Ni3Ta2Zn in No. 194; DFT (PBEsol); lowest zone-center optical phonon frequency (negative if imaginary) 58.84 1/cm